Simulation summary

At the PBEsol on r2SCAN+rVV10 geometries level, a freestanding HfO2 membrane with (112) faces and 8 cation layers, derived from the tetragonal P42/nmc polymorph (4 adsorbed H2O per face per 36 Å² surface unit cell, indices based on a 3.6 × 3.6 × 5.2 Å unit cell) (remark: the same calculation in r2SCAN+rVV10 missed its lab check; it may have no barrier to the lower form; only metastable) shows a surface energy (mean of both faces, relative to the crystal and free H2O at 0 K) of -0.7 J/m2 and an energy change from the bare film (per H2O taken up, negative if favorable) of -1.338 eV.